compound, space group, case, functional, remark, result
SrYAl4, F-43m, +1% (110) biaxial strain, HSE06 hybrid DFT, -, "mean density of states in a window of roughly ±0.2 eV centred on EF 0.464 states/eV per atom; strain energy per atom 1.967 meV atom⁻¹; average in-plane normal stress (+ tensile, − compressive) 1.439 GPa"
Cu6SnTeSe4S4, Imm2, -, r2SCAN meta-GGA, -, mean density of states in a window of roughly ±0.4 eV centred on EF 0.293 states/eV per atom
BiSBr, P21/m, "+1.6% biaxial strain in the (100) plane, other dimensions held", MACE-MPA-0+D3(BJ) (machine-learned potential), -, "strain energy per atom 3.026 meV atom⁻¹; average in-plane normal stress (+ tensile, − compressive) 0.961 GPa"
Ba3SnS4, Pmm2, at 6 gigapascals, HSE12s+SOC, -, calculated minimum direct energy gap 1.608 eV
ordered Cd0.6Zn0.4Se0.4Te0.6, Imm2, +2% biaxial (010) strain at constant perpendicular cell length, PET-OMat-S (machine-learned potential), -, "strain energy per atom 7.012 meV atom⁻¹; average in-plane normal stress (+ tensile, − compressive) 1.747 GPa"
Li3BiSe3S, Cm, -, DFT-LDA, -, lowest zone-centre optic mode frequency (negative when imaginary) 37.99 1/cm
Hf2SnSb3, P-4m2, -, r2SCAN meta-GGA, -, a 4.057 Å; cell length c 8.683 Å; ρ_calc 9.770 g cm⁻³; ⟨dNN⟩ 2.970 Å; Sb–neighbour distance averaged over the 5 closest atoms 2.998 Å
Hf2Mo3Pt, R-3m, -, HSE06 hybrid DFT, -, lowest zone-centre optic mode frequency (negative when imaginary) 83.96 1/cm
Na4BaP2, R-3m, -, DFT (PBEsol), -, lowest zone-centre optic mode frequency (negative when imaginary) 66.94 1/cm
PdF3, R-3c, strained +5.4% in shear between [1-100] and [11-20], r2SCAN meta-GGA, -, calculated band gap 0.0 eV
TiWN2, P-6m2, -, DFT (PBEsol), -, ΔEf -1.0 eV atom⁻¹
AuCuGa2O4, P-6m2, -, PET-MAD-S 1.6 (machine-learned potential), without LO-TO splitting, top zone-centre optical mode 726 1/cm